Co20Fe62Ta18 metallic glass; r2SCAN meta-GGA (remark: a learned potential made the glass); material density: 10.25 g/cc; mean bond length ⟨d⟩: 2.638 Å; formation energy per atom: 0.0839 eV/atom
a-Hf0.54Al0.35Ba0.11O1.715; r2SCAN+rVV10 (remark: a learned potential made the glass); material density: 7.001 g/cc; Young's modulus of elasticity: 118 GPa; average cation coordination: 5.87; mean bond length ⟨d⟩: 2.132 Å; formation energy per atom: -3.52 eV/atom
a-SiAlSrOxNy (Si:Al:Sr = 57:26:17, O:N = 92:8); a learned potential; mass density ρ_m: 2.851 g/cc; atomic number density: 70.88 atoms/nm³; mean coordination of the cations: 4.538
a-Si0.72Ba0.28O1.72; r2SCAN+rVV10 (remark: a learned potential made the glass); material density: 3.474 g/cc; Young's modulus of elasticity: 58.6 GPa; average cation coordination: 5.00; mean bond length ⟨d⟩: 2.137 Å; formation energy per atom: -3.10 eV/atom